When a neutral N-on-Cu antisite in Ca2CuN2 (space group I4/mmm) (25-atom cell) is calculated with r²SCAN, the mean outward shift of the defect site's first shell of neighbours is -0.616 Å and the largest shift of a host atom is 0.616 Å.

We ran SCAN+rVV10 on Ge8SnSe7 (space group P1, #1) (close pair) (remark: doubtful: it includes the strain energy of another functional's geometry) and found that its interaction energy of the pair (negative for attraction) is -0.571 eV.